DFT results

MoNi2Si2 (100) surface (space group P4/mbm, tetragonal), 6.7 Å slab by hybrid DFT (HSE06) (remark: doubtful: it includes the strain energy of another functional's geometry) => surface energy 2.54 J/m²
CaCo2Sn2 (101) surface (space group I4/mmm, tetragonal), 7.8 Å slab by BEEF-vdW => work function 4.15 eV
NbSi6W2 (110) surface (space group I4/mmm, tetragonal), 4.5 Å slab by DFT (r2SCAN) => density of states within about 0.2 eV of the Fermi energy 0.622 states/eV per atom
SeTe5Zn6 (space group Cm, monoclinic) by PBEsol+D3 => theoretical largest gap near EF 1.119 eV, theoretical HOMO-LUMO gap 1.119 eV
Fe7Pt (space group Im-3m, cubic), neutral Fe vacancy defect (Vac_Fe) (next to 6 Fe and 2 Pt), supercell of 32 atoms by GAM => density of states within about 0.4 eV of the Fermi energy 0.738 states/eV per atom, spin polarisation near the Fermi level -64.78 %, net spin magnetisation per cell 77.94 μ_B, largest local magnetic moment (spin contribution) 2.901 μ_B
Be2Se3Zn (space group Cc, monoclinic) by hybrid DFT (HSE06) => theoretical smallest direct gap 3.856 eV
N6OP4 (010) surface (space group Pnnm, orthorhombic), 3.4 Å slab by DFT (r2SCAN) => surface energy 1.41 J/m²
Ba4ScNb3O12 (space group Im-3m), neutral O vacancy (next to 1 Nb and 1 Sc), 40-atom cell by hybrid DFT (HSE06) => density of states within about 0.4 eV of the Fermi energy 0.244 states/eV per atom